According to PBE, CoCuAl (I4mm) (remark: without LO-TO splitting) has a highest-frequency Γ mode without LO–TO splitting of 313 cm⁻¹.
At the PBEsol level, orthorhombic CrTaO4 (#65) (remark: without LO-TO splitting) shows a highest-frequency Γ mode without LO–TO splitting of 771 cm⁻¹.
According to PET-OMAD-S (machine-learned potential), AgCuAl2 (Cm) (remark: without LO-TO splitting) has a highest-frequency Γ mode without LO–TO splitting of 329 cm⁻¹.
At the SevenNet-0 (machine-learned potential) level, Li2TaNbO6 (R-3) (remark: without LO-TO splitting) shows a highest-frequency Γ mode without LO–TO splitting of 859 cm⁻¹.
According to PBE+D3(BJ), rhombohedral ordered In0.5Ga0.5S (#160) (remark: without LO-TO splitting) has a highest-frequency Γ mode without LO–TO splitting of 329 cm⁻¹.
At the PBE level, monoclinic Cu2InAlO4 (#12) (remark: without LO-TO splitting) shows a highest-frequency Γ mode without LO–TO splitting of 680 cm⁻¹.
At the PBEsol level, orthorhombic MgHg3ZnTe5 (#44) (remark: without LO-TO splitting) shows a highest-frequency Γ mode without LO–TO splitting of 267 cm⁻¹.
At the PBEsol level, tetragonal Li4BaN2 (#141) (remark: without LO-TO splitting) shows a highest-frequency Γ mode without LO–TO splitting of 685 cm⁻¹.
According to PET-OMAD-S+D3(BJ) (machine-learned potential), CdZnCl4 (C2/m) (remark: without LO-TO splitting) has a highest-frequency Γ mode without LO–TO splitting of 250 cm⁻¹.
According to MACE-MPA-0 (machine-learned potential), Ti2CO (R-3m) (remark: without LO-TO splitting) has a highest-frequency Γ mode without LO–TO splitting of 556 cm⁻¹.
According to PBE, orthorhombic Pb2ZrTiO6 (#38) (remark: without LO-TO splitting) has a highest-frequency Γ mode without LO–TO splitting of 780 cm⁻¹.
According to PBE, trigonal HfWVC3 (#156) (remark: without LO-TO splitting) has a highest-frequency Γ mode without LO–TO splitting of 649 cm⁻¹.